DFT results

ωB97M-V//ωB97X-D3(BJ) gives e + CCl3O → Cl + COCl2+ + 2e (dissociative ionization, gas phase) (parent molecule: trichloromethoxy radical) (remark: not checked against measurements) a thermochemical threshold Eth(0 K) of 10.76 eV.
ωB97M-V//ωB97X-D3(BJ) gives the gas-phase dissociative electron attachment e⁻ + LaH(OMe)2 → LaH(OMe)⁻ + OCH3 (remark: not checked against measurements) a thermochemical threshold Eth(0 K) of 4.16 eV.
B2GP-PLYP-D3(BJ)//ωB97X-D3(BJ) predicts that the gas-phase EI fragmentation pathway AuCl(C2H4) + e⁻ → [AuCl]⁺ + C2H4 + 2e⁻ (remark: not checked against measurements) has a thermochemical threshold Eth(0 K) of 12.57 eV.
CCSD(T)//ωB97X-D3(BJ) predicts that the gas-phase dissociative ionization e⁻ + ZrCpF → ZrCp⁺ + F + 2 e⁻ (remark: not checked against measurements) has a thermochemical threshold Eth(0 K) of 12.44 eV.
PBE0-D3(BJ)//ωB97X-D3(BJ) predicts that the electron-induced heterolytic cleavage WBr3 → WBr2⁺ + Br⁻ in the gas phase (remark: not checked against measurements) has a thermochemical threshold Eth(0 K) of 8.41 eV.
B2GP-PLYP-D3(BJ)//ωB97X-D3(BJ) predicts that the gas-phase dissociative electron attachment e⁻ + CF3CHFCF3 → i-C3F7 + H⁻ (parent molecule: 1,1,1,2,3,3,3-heptafluoropropane) (remark: not checked against measurements) has a thermochemical threshold Eth(0 K) of 3.76 eV.
B2GP-PLYP-D3(BJ)//ωB97X-D3(BJ) predicts that the gas-phase dissociative ionization e⁻ + HfCl(NMe2) → HfCl⁺ + NMe2 + 2 e⁻ (remark: not checked against measurements; the spin-orbit correction may lower a closed shell slightly too much) has a thermochemical threshold Eth(0 K) of 11.22 eV.
B2GP-PLYP-D3(BJ)//ωB97X-D3(BJ) predicts that e + SiHClBrI → Br + SiHClI+ + 2e (dissociative ionization, gas phase) (remark: not checked against measurements) has a thermochemical threshold Eth(0 K) of 11.32 eV.
B2GP-PLYP-D3(BJ)//ωB97X-D3(BJ) gives the CHF2⁺ + CH3⁻ channel in the electron-impact ion-pair dissociation of gas-phase CH3CHF2 (parent molecule: 1,1-difluoroethane) (remark: not checked against measurements) a thermochemical threshold Eth(0 K) of 12.76 eV.
ωB97M-V//ωB97X-D3(BJ) predicts that CHFI⁻ formation by electron attachment to gas-phase CHF2I with loss of a neutral fluorine atom (remark: not checked against measurements) has a thermochemical threshold Eth(0 K) of 3.41 eV.
B2GP-PLYP-D3(BJ)//ωB97X-D3(BJ) gives the gas-phase ion-pair formation e⁻ + RhMe3 → RhMe2⁺ + CH3⁻ + e⁻ (remark: not checked against measurements; a ground state's spin is unsure) a thermochemical threshold Eth(0 K) of 10.55 eV.
CCSD(T)//ωB97X-D3(BJ) gives the gas-phase dissociative electron attachment e⁻ + GeHMe → GeH + CH3⁻ (remark: not checked against measurements) a thermochemical threshold Eth(0 K) of 2.63 eV.